DFT results

According to DFT (PBEsol), BiScSe [#139] has a formation energy of -0.90 eV per atom.
At the vdW-DF2 level, CsH$_{6}$LuRu [#216] shows a formation energy of -0.23 eV per atom.
At the SCAN+rVV10 level, PdTa2S4Se2 [C2/m] shows a formation energy of -0.92 eV per atom.
According to DFT (PBEsol), Al6AsP3Sb2 [P1] has a formation energy of -0.37 eV per atom.